Computed values

Q: What does MACE-MPA-0 (machine-learned potential) give for HfFeB4 (Cmmm)?
A: The volume is 8.5 Å³/atom.

Task: estimate the PET-OMat-S (machine-learned potential) result for a Hg atom occupying an Al lattice site (Hg_Al) in chalcopyrite silver aluminum ditelluride (1 in 8).
Answer: substitution energy 1.06 eV

Q: What does HISS give for the (10-11) surface of Y3Se2 (R-3c) (8.5 Å film)?
A: The work function is 3.08 eV.

Task: estimate the optPBE-vdW result for the Ga2MgPd4Sc (10-10) surface (R-3m) (6.4 Å film).
Answer: density of states within about 0.2 eV of the Fermi level 0.529 states/eV per atom

Q: What does HSE give for the B-tantalum(V) oxide (001) surface (10.7 Å film)?
A: The electron affinity is 4.93 eV.
As measured, Ta2O5 (phase not stated) has an electron affinity of 3.3 eV.

Q: What does HSE give for In substituting for Ga in Mg2Ga2Al3 (C2/m) (1 in 8)?
A: The density of states within about 0.4 eV of the Fermi level is 0.260 states/eV per atom.

Task: estimate the r²SCAN+D3(BJ) result for a sheet of V2MoSe6 (C2/m) (2 layers).
Answer: cleavage energy 0.48 J/m2

Q: What does r²SCAN+D3(BJ)-ATM give for a Ca atom occupying a La lattice site (Ca_La) in LaPt2Y (Amm2) (1 in 6)?
A: The density of states within about 0.4 eV of the Fermi level is 0.623 states/eV per atom.

Task: estimate the BEEF-vdW result for NNi6Zn2 (Fm-3m) (remark: doubtful: it includes the strain energy of another functional's geometry).
Answer: formation energy -0.13 eV/atom

Task: estimate the r²SCAN result for the O3-sodium cobalt oxide (11-20) surface (R-3m) (8.7 Å film) (remark: doubtful: the run may have ended in a false, metastable or unconverged electronic or spin state).
Answer: largest spin moment on one atom 3.021 μB

Q: What does HISS give for a neutral Zn antisite on the Sc site (Zn_Sc) in Pt4ScSr2Zn3 (P-4m2) (40-atom cell)?
A: The density of states within about 0.4 eV of the Fermi level is 0.295 states/eV per atom.

Task: estimate the HSE result for a neutral Si monovacancy (V_Si) in GeSiSrZn2 (I4mm) (25-atom cell).
Answer: density of states within about 0.4 eV of the Fermi level 0.182 states/eV per atom

Task: estimate the HSE result for a neutral Sr monovacancy (V_Sr) in Au6Sr2Zn3 (R-3c) (44-atom cell, from the pure elements) (remark: doubtful: it includes the strain energy of another functional's geometry).
Answer: formation energy 3.20 eV

Task: estimate the HSE12s result for a sheet of NbMo4SSe9 (Cm) (2 layers).
Answer: density of states within about 0.2 eV of the Fermi level 0.289 states/eV per atom

Task: estimate the MACE-MPA-0 (machine-learned potential) result for Al5CuIrNi3 (P4mm).
Answer: bulk modulus 177 GPa

Task: estimate the LDA result for a neutral Te antisite on the Cl site (Te_Cl) in a sheet of ClSbTe (36-atom cell, from the pure elements) (remark: doubtful: it includes the strain energy of another functional's geometry).
Answer: formation energy 2.06 eV